When CrSi2 in P6_422 (uniaxially strained by +1.2% along [0001]) is calculated with PET-MAD-S 1.6 (machine-learned potential), the lowest zone-centre optic mode frequency (negative when imaginary) is 208.8 cm^-1.
When Al2Nb in P6/mmm (fixed Al2Mo cell) is calculated with SevenNet-l3i5 (machine-learned potential), the lowest zone-centre optic mode frequency (negative when imaginary) is 168.8 cm^-1.